Calculated properties

When a Ge atom occupying a C lattice site (GeC) in hexagonal CsPbCO3F (space group P-6m2) (1 of 6 replaced) is calculated with DFT (r2SCAN) (remark: doubtful: the cell's symmetry or starting geometry may have kept it from a lower structure), the energy of substitution is 1.89 eV.
We ran hybrid DFT (HSE06) on the neutral S self-interstitial (S_i) in monoclinic Na5InS4 (space group P21/m) (relative to the pure elements, supercell of 40 atoms) (remark: doubtful: it includes the strain energy of another functional's geometry) and found that its energy of formation is 0.70 eV.